Calculated properties

With transition-state theory on RPBE//r2SCAN+rVV10, we obtain for the etch step (*Ge)GeF3 + HF(g) + H2O(g) → *GeH + GeF4(g) + H2O(g) (HF breaking the last Ge-Ge back bond, with H2O as the proton's relay; once the site has reacted with 2 HF) on Si0.5Ge0.5(100)-(2×1) with its dimer atoms each bearing one H (A = 1.22 nm² per surface cell) (remark: r2SCAN+rVV10 missed its lab check on barriers; one random arrangement of the alloy) a log10(k/s⁻¹) from the adsorbed state at 25 °C of -27.0.
With transition-state theory on ωB97M-V//r2SCAN+rVV10, we obtain for the reaction Si3H8(g) + H* → SiH3* + Si2H6(g) (exchange with a surface group; the molecule's Si atom gives one of its own H atoms to the leaving group, and takes the surface's) at a surface Si atom on H-covered Si(111) (lateral cell area of 1.15 nm²) (remark: not checked against measurements; a higher saddle may lie on the way) a log10(k/s⁻¹) from the adsorbed state at 800 °C of 4.3 and a log10(k/s⁻¹) from the adsorbed state at 1000 °C of 5.6.
With transition-state theory on HSE06-D3(BJ)//r2SCAN+rVV10 with a CCSD(T) cluster correction, we obtain for the etch step (*O)2(*S)SiF + HF(g) + H2O(g) → (*O)2SiF2 + *SH + H2O(g) (HF breaking the Si-S back bond, with H2O as the proton's relay; S in place of one of the site's O neighbours) on α-cristobalite SiO2(101) with 4.9 single silanols per nm² (1.63 nm² cell) (remark: r2SCAN+rVV10 missed its lab check on barriers; the products lie above the transition state) a log10(k/s⁻¹) for barrier crossing from the adsorbed state at 25 °C of -7.8, a log10(k/s⁻¹) for barrier crossing from the adsorbed state at 250 °C of 0.6 and a log10(k/s⁻¹) for barrier crossing from the adsorbed state at 600 °C of 5.2.